Computed values

formula	space group	case	functional	remark	result
Si2N2O	Cmc21, no. 36	C_N–V_N center, charge +3, spin 1/2, about C1 symmetry, nucleus: C with 3 Si at 1.75 to 1.85 Å, part of the defect and with the most spin	HSE06	-	smallest-magnitude principal component of the carbon-13 HFC tensor 5.13 MHz; A(¹³C) principal value (second largest in magnitude) 6.27 MHz; principal ¹³C hyperfine coupling constant of largest magnitude 212 MHz; core-polarization correction to the ¹³C Fermi-contact hyperfine coupling -78.9 MHz
baddeleyite-type HfO2	-	La_Hf–V_O center, charge +2, spin 1/2, on the O site with 3 Hf at a mean 2.08 Å, about C1 symmetry, nucleus: La with 8 O at 2.22 to 3.26 Å, part of the defect, 3.26 Å from the atom with the most spin	r2SCAN on HSE06 geometries	the isotropic part lacks core polarization	isotropic part of the ¹³⁹La hyperfine tensor -8.52 MHz; axial component T of the ¹³⁹La A-tensor (A∥ = a_iso + 2T) 1.24 MHz
wurtzite GaN with Mg on 16.7% of the cation sites and Nb on 8.33% of the cation sites	-	stress-free, one quasi-random Ga36Mg8Nb4N48 cell	r²SCAN	not checked against measurements	clamped static relative permittivity perpendicular to the c axis 10.51; εzz (static, z ∥ c) at constant strain 11.86
TiN (titanium nitride)	Fm-3m, no. 225	He_i defect, He partial pressure 1 bar, compound phases not considered	PBEsol on rescaled r2SCAN geometries	not checked against measurements	common logarithm of the equilibrium He-to-host atom ratio in solid solution at 100 °C -75.1; common logarithm of the equilibrium He-to-host atom ratio in solid solution at 400 °C -44.6; common logarithm of the equilibrium He-to-host atom ratio in solid solution at 800 °C -30.5